DFT results

| Crystal | Case | Method | Remark | Pseudocubic short-axis length [angstrom] | Intermediate-length cell edge in the pseudocubic setting [angstrom] | Long-axis lattice parameter of the pseudocubic cell [angstrom] |
|---|---|---|---|---|---|---|
| aluminum-doped tetragonal Hf0.25Zr0.75O2 (space group P42/nmc) with Al on 12.5% of its cation sites and compensating vacancies on 3.12% of its O sites | stress-free, one quasi-random Zr21Hf7Al4O62 cell | HSE | not checked against measurements; the tetragonal cell is distorted, and is tetragonal only on average | 5.040 | 5.068 | 5.152 |
| polar orthorhombic (Pca21) Hf0.5Zr0.5O2 with uncompensated vacancies on 1.56% of the O sites | clamped to the polar phase's (001) plane at 0% biaxial strain, in its own lowest orientation, one quasi-random Hf16Zr16O63 cell | r2SCAN+rVV10 | not checked against measurements | 5.040 | 5.054 | 5.249 |
| antipolar orthorhombic (Pbca) HfO2 co-doped with 3.12 cat.% Si and 3.12 cat.% Sn | stress-free, one quasi-random Hf30SiSnO64 cell | r²SCAN | not checked against measurements | 4.996 | 5.061 | 5.210 |
| (La,Gd):Hf0.5Zr0.5O2, tetragonal P42/nmc, 6.25% La plus 6.25% Gd cation-site substitution with compensating vacancies on 3.12% of O sites | stress-free, one quasi-random Hf14Zr14La2Gd2O62 cell | HSE | not checked against measurements; the tetragonal cell is distorted, and is tetragonal only on average | 5.133 | 5.136 | 5.206 |
| antipolar orthorhombic ZrO2 (Pbca) with 3.12% of the cations replaced by Sc and 1.56% of the anions by Cl | stress-free, one quasi-random Zr31ScO63Cl cell | r²SCAN | not checked against measurements | 5.058 | 5.109 | 5.282 |
| ZrO2:Ca (Pca2₁, 6.25% cation-site substitution, 3.12% of O sites vacant for charge balance) | clamped to the polar phase's (001) plane at -2% biaxial strain, in its own lowest orientation, one quasi-random Zr30Ca2O62 cell | r²SCAN | not checked against measurements | 4.999 | 5.134 | 5.301 |
| antipolar orthorhombic (Pbca) ZrO2 co-doped with 3.12 cat.% Sr and 3.12 cat.% W | stress-free, one quasi-random Zr30SrWO64 cell | r²SCAN | not checked against measurements | 5.058 | 5.111 | 5.275 |
| non-polar orthorhombic (Pbcn) HfO2 with Y on 6.25% of the cation sites and compensating vacancies on 1.56% of the O sites | clamped to the polar phase's (001) plane at -3% biaxial strain, in its own lowest orientation, one quasi-random Hf30Y2O63 cell | GGA-PBEsol | not checked against measurements | 4.882 | 5.084 | 5.770 |
| t-phase HfO2 (P42/nmc) anion-doped with S on 6.25% of the anion sublattice | stress-free, Hf32O60S4 cell | HSE | not checked against measurements; the tetragonal cell is distorted, and is tetragonal only on average | 5.152 | 5.161 | 5.305 |
| monoclinic (P21/c) ZrO2 with Sn on 6.25% of the cation sites | clamped to the polar phase's (111) plane at 0% biaxial strain, in its own lowest orientation, one quasi-random Zr30Sn2O64 cell | DFT-LDA | not checked against measurements; the monoclinic phase is strongly distorted | 5.041 | 5.148 | 5.346 |
| antipolar orthorhombic (Pbca) Hf0.5Zr0.5O2 with Ga on 12.5% of the cation sites and compensating vacancies on 3.12% of the O sites | clamped to the polar phase's (001) plane at +2% biaxial strain, in its own lowest orientation, one quasi-random Hf14Zr14Ga4O62 cell | GGA-PBEsol | not checked against measurements | 4.898 | 5.114 | 5.349 |
| antipolar orthorhombic (Pbca) HfO2 co-doped with 6.25 cat.% Y and 6.25 cat.% Ta | clamped to the polar phase's (001) plane at 0% biaxial strain, in its own lowest orientation, one quasi-random Hf28Y2Ta2O64 cell | GGA-PBEsol | not checked against measurements | 5.007 | 5.029 | 5.235 |
| antipolar orthorhombic (Pbca) ZrO2 with Y on 3.12% of the cation sites, Gd on 3.12% of the cation sites and compensating vacancies on 1.56% of the O sites | stress-free, one quasi-random Zr30YGdO63 cell | DFT-LDA | not checked against measurements | 5.004 | 5.060 | 5.222 |
| anion-site Se-doped P21/c monoclinic ZrO2 at 3.12% of anion sites | stress-free, Zr32O62Se2 cell | GGA-PBEsol | not checked against measurements | 5.152 | 5.252 | 5.284 |
| Sr:Hf0.5Zr0.5O2 in the antipolar Pbca phase, 3.12 cation% Sr, with compensating V_O on 1.56% of O sites | clamped to the polar phase's (111) plane at +2% biaxial strain, in its own lowest orientation, one quasi-random Zr16Hf15SrO63 cell | r²SCAN | not checked against measurements | 5.095 | 5.143 | 5.312 |
| tetragonal (P42/nmc) ZrO2 with Al on 12.5% of the cation sites and compensating vacancies on 3.12% of the O sites | clamped to the polar phase's (001) plane at 0% biaxial strain, in its own lowest orientation, one quasi-random Zr28Al4O62 cell | GGA-PBEsol | not checked against measurements; the tetragonal cell is distorted, and is tetragonal only on average | 5.009 | 5.047 | 5.261 |
| Sr:ZrO2 in the antipolar Pbca phase, 6.25 cation% Sr, with compensating V_O on 3.12% of O sites | clamped to the polar phase's (001) plane at -2% biaxial strain, in its own lowest orientation, one quasi-random Zr30Sr2O62 cell | r2SCAN+rVV10 | not checked against measurements | 4.965 | 5.188 | 5.286 |
| praseodymium-doped tetragonal Hf0.5Zr0.5O2 (space group P42/nmc) with Pr on 18.8% of its cation sites and compensating vacancies on 4.69% of its O sites | stress-free, one quasi-random Hf13Zr13Pr6O61 cell | r²SCAN | not checked against measurements; the tetragonal cell is distorted, and is tetragonal only on average; nearer to cubic than to tetragonal | 5.182 | 5.193 | 5.216 |
| antipolar orthorhombic (Pbca) Hf0.5Zr0.5O2 with Y on 12.5% of the cation sites and compensating vacancies on 3.12% of the O sites | clamped to the polar phase's (001) plane at -2% biaxial strain, in its own lowest orientation, one quasi-random Hf14Zr14Y4O62 cell | DFT-LDA | not checked against measurements | 4.935 | 5.091 | 5.237 |
| (Y,Si):ZrO2, tetragonal P42/nmc, 12.5% Y plus 6.25% Si cation-site substitution with compensating vacancies on 3.12% of O sites | stress-free, one quasi-random Zr26Y4Si2O62 cell | r²SCAN | not checked against measurements; the tetragonal cell is distorted, and is tetragonal only on average; the atoms moved further after the cell was relaxed, which leaves some stress | 5.121 | 5.156 | 5.163 |
| polar Pca2₁ phase of HfO2 doped with N on 3.12% of anion sites and compensated by vacancies on 1.56% of O sites | clamped to the polar phase's (001) plane at 0% biaxial strain, in its own lowest orientation, Hf32O61N2 cell | GGA-PBEsol | not checked against measurements | 5.020 | 5.060 | 5.224 |
| antipolar orthorhombic (Pbca) HfO2 with S on 3.12% of the anion sites | stress-free, Hf32O62S2 cell | r2SCAN+rVV10 | not checked against measurements | 5.019 | 5.073 | 5.260 |
| ZrO2:Zn (Pca2₁, 3.12% cation-site substitution, 1.56% of O sites vacant for charge balance) | clamped to the polar phase's (111) plane at -2% biaxial strain, in its own lowest orientation, one quasi-random Zr31ZnO63 cell | GGA-PBEsol | not checked against measurements | 5.019 | 5.050 | 5.210 |
| antipolar orthorhombic (Pbca) HfO2 co-doped with 3.12 cat.% Y and 3.12 cat.% V | stress-free, one quasi-random Hf30YVO64 cell | DFT-LDA | not checked against measurements | 4.946 | 5.001 | 5.173 |